Pb2HfTiO6 in Pmm2, +2.4% biaxial strain in the (001) plane | DFT-PBEsol | lattice constant a 4.115 Å | lattice constant b 8.127 Å | lattice constant c 4.100 Å | density 8.923 g/cm³ | mean distance to the nearest neighbour 2.053 Å | shortest distance from Hf to its first shell of neighbours 1.984 Å
tetragonal GaRbH4 in I-4m2, tetragonal | DFT-PBEsol | lattice constant a 6.656 Å | lattice constant c 4.362 Å | density 2.737 g/cm³ | mean distance to the nearest neighbour 1.832 Å | shortest distance from H to its first shell of neighbours 1.629 Å | longest distance from H to its first shell of neighbours 1.629 Å